First-principles data

| compound | system | method | remark | result |
|---|---|---|---|---|
| interstitial H atom near the interface of HfO2 with GaAs(110) | 1.7 Å into the amorphous HfO2 from interface 2, the lower (110) face of GaAs against HfO2, bonded to 1 O at charge +1, bonded to 1 Ga + 1 Hf at charge -1 | DFT-r2SCAN | one site in one model; one charge is only metastable; the H stays a proton, with its electrons on the stack's own atoms; its depth differs with its charge; the same calculation in HSE06 missed its lab check | 0/-1 CTL relative to the GaAs VBM -0.06 eV |
| P vacancy near the interface of coherently strained In0.5Ga0.5P on GaAs(001) | d_int = 3.5 Å in In0.5Ga0.5P (interface #1), 1NN shell: 2 Ga, 2 In | HISS | one site in one model; a metastable level in HSE06; includes a wider rearrangement of the stack; not converged with the cell's size; the same calculation in HSE06 missed its lab check | -2/-3 CTL relative to the GaAs VBM 1.51 eV |
| V_O near the Al2O3/GaAs(001) interface (Ga-terminated GaAs) | 0.1 Å into the amorphous Al2O3 from interface 2, the lower cation-terminated (001) face of GaAs against Al2O3, at a site bonded to 1 Al + 2 Ga | DFT-r2SCAN | one site in one model; a metastable level in HSE06; a lower structure may be missing; the same calculation in HSE06 missed its lab check | +2/+1 CTL relative to the GaAs VBM 0.45 eV |
| interstitial H in the near-interface region of a pseudomorphic Al0.25Ga0.75As/GaAs(001) heterostructure | 5.7 Å into GaAs from interface 1, bonded to 1 As + 1 Ga at charge +1 and to 1 Ga at charge -1 | DFT-HSE06 | one site in one model; its depth differs with its charge; this method missed its lab check | +1/-1 CTL relative to the GaAs VBM 0.80 eV; CTL (+1/-1) depth below the GaAs CBM 0.45 eV; +1/-1 CTL relative to the Al0.25Ga0.75As VBM 0.94 eV; CTL (+1/-1) depth below the Al0.25Ga0.75As CBM 0.63 eV |